1. pair of neutral Mg and Te atoms in vacuum, head-on impact, CM-frame energies, lowest electronic state obtained: scalar-relativistic CCSD(T) (remark: not checked against measurements) distance of closest approach (at 1000 eV) 0.532 Å
2. In–O bond cleavage in InF2(H2O)-OIn(OH)2(H2O) (a cluster model of In2O3) by HF together with H3O⁺ in aqueous solution, 1 M pre-complexed etchant, +3 explicit H2O, new metal-ligand bond forms first: ωB97M-V/SMD//B3LYP-D4 (remark: this method missed its lab check; rough, as its top isn't a saddle; the metal has fewer neighbors than in many solids, so may react far more easily than its film; the metal may hold too few waters; ωB97M-V's barriers on metals are below measured ones; forms with a further bridge, which can be much lower, were left out) gas-phase electronic part of the Gibbs energy barrier at 25 °C 19.9 kJ/mol, continuum solvation part of the Gibbs energy barrier at 25 °C 37.2 kJ/mol, zero-point part of the Gibbs energy barrier at 25 °C 4.7 kJ/mol, thermal enthalpy part of the Gibbs energy barrier at 25 °C -4.5 kJ/mol, entropic (-TΔS) part of the Gibbs energy barrier at 25 °C 9.2 kJ/mol
3. monoclinic HfO2 (P2_1/c, monoclinic), Ti-vacancy pair (TiHf–VO), charge +1, spin 1/2, on the O site with 3 Hf at a mean 2.08 Å, about C1 symmetry, nucleus: Hf with 7 O at 2.04 to 2.24 Å, 3.43 Å from the atom with the most spin: r2SCAN on HSE06 geometries net spin on the atom (in its Voronoi cell) 0.002 electrons
4. gas-phase reaction Al(CH3CH(CH3)O)(CH3)2 + Si(OOH)(OSiH3)3 → Al(OOSi(OSiH3)3)(CH3CH(CH3)O)(CH3) + CH4, second reactant: a molecular model of a hydroperoxide; surface modeled: silica: r2SCAN-D4//ωB97X-D3(BJ) (remark: not checked against measurements; the new group bends back onto the metal, which a surface may not allow) reaction enthalpy at 298 K -195.9 kJ/mol
5. O vacancy in the vicinity of the a-In2O3/a-HfO2 interface, 0.6 Å into the amorphous In2O3 from interface 1, total charge +2, reaction: H in the O vacancy + H on a nearby anion → the vacancy + H2: r2SCAN (remark: one path at one site in one model; not checked against measurements) reverse barrier 0.20 eV
6. an adlayer of atomic O on Cu(111), 0.9 nm² cell: r2SCAN+rVV10//rev-vdW-DF2 (remark: the surface itself rearranges; at best metastable in rev-vdW-DF2; may include the slab's own magnetism; may be far too high, as forms that rebuild the surface were set aside) mean formation energy per adsorbate (13.3 per nm², against O2(g)) -0.75 eV
7. amorphous InGaZnO4, O atom (bonded to 2 In, 1 Ga and 1 Zn; 3.57 Å from the defect) at interstitial H (charge +1; as a hydroxyl; nearest metals Ga at 2.4 Å, Ga at 2.7 Å, Zn at 2.7 Å, Ga at 2.8 Å and Ga at 3.2 Å): HSE06 on r2SCAN geometries (remark: such values missed their lab check; a learned potential made the glass; includes a lasting rearrangement of the glass) quadrupole coupling C_Q of ¹⁷O -2.96 MHz
8. pair of neutral Mg and Ga atoms in vacuum, spin treatment: unrestricted, state: lowest found: scalar-relativistic r2SCAN net number of unpaired spins (1.2 Å apart) 3, net number of unpaired spins (1.3 Å apart) 3, net number of unpaired spins (1.4 Å apart) 3, net number of unpaired spins (1.5 Å apart) 3, net number of unpaired spins (1.6 Å apart) 3, net number of unpaired spins (1.8 Å apart) 3